Cu3GaTiSe4 in P-43m was studied in HSE, where its computed minimum direct band gap equals 2.02 eV.
K2Hg2PtCl8 in C2/m was studied in HSE, where its computed minimum direct band gap equals 3.35 eV.
Within HSE, Li7Cd4Al2P7 in P1 is found to have a computed minimum direct band gap of 2.31 eV.
Within HSE, Cs2SrTa2O7 in I4/mmm is found to have a computed minimum direct band gap of 4.18 eV.
Within r2SCAN+U+rVV10, AlCrCl6 in R3 is found to have a computed minimum direct band gap of 2.93 eV.
Within r²SCAN, NaScSiO4 in R-3 is found to have a computed minimum direct band gap of 3.55 eV.
Be4Si2O7(OH)2·H2O in Imm2 was studied in r2SCAN+rVV10, where its computed minimum direct band gap equals 6.39 eV.
LuAlO3 in P63/mmc was studied in HSE, where its computed minimum direct band gap equals 5.66 eV and its ρ equals 7.32 g cm⁻³. In experiments on LuAlO3 (perovskite, Pnma), the density is 8.3 g/cm³ (single crystal, Ce-activated).